* palladium boride (Pd13B2) (space group P-1), (103) slab: RPBE (remark: on (103), nearest to B, at a higher saddle than the lowest, with the bond at 1.39 Å) RPBE transition-state energy for O2 dissociation -0.01 eV
* Pt2In3 (space group P-3m1), (01-11) surface: RPBE (remark: on (01−11), next to In and Pt, at a higher saddle than the lowest, with the bond at 1.80 Å) RPBE transition-state energy for O2 dissociation 0.15 eV
* copper silicide (Cu8Si) (space group I4/mmm), (301) slab: RPBE (remark: on (301), nearest to Cu, at a higher saddle than the lowest, with the bond at 1.27 Å) RPBE transition-state energy for O2 dissociation 0.13 eV
* Cu8As (space group I4/mmm), (301) surface: RPBE (remark: on (301), next to Cu, at a higher saddle than the lowest, with the bond at 1.75 Å) RPBE transition-state energy for O2 dissociation -0.128 eV
* palladium boride (Pd7B3) (space group P6_3mc), (10-10) slab: RPBE (remark: on (10−10), next to Pd, at a higher saddle than the lowest, with the bond at 1.35 Å) RPBE transition-state energy for O2 dissociation 0.04 eV
* lanthanum palladium antimonide (LaPd3Sb2) (space group C2/m), (11-3) slab: RPBE (remark: on (11−3), nearest to La, at a higher saddle than the lowest, with the bond at 1.32 Å) RPBE transition-state energy for O2 dissociation -0.75 eV